monoclinic PbDyBi₃Si₃O₁₃ (P2₁) by HSE (remark: 4f levels left out) -> computed E_g (direct) 4.41 eV